DFT results

When TiMgLi2O4 (P21/c) is calculated with r2SCAN, the net magnetization is 0.00 μB/atom.

When delafossite CoCuO2 is calculated with r2SCAN, the net magnetization is 0.00 μB/atom.

When WSrBa2O6 (Fm-3m) is calculated with r2SCAN, the bulk modulus B is 116 GPa.

We ran r2SCAN+U on LuFe2O4 (P1) and found that its formation enthalpy is -2.40 eV/atom.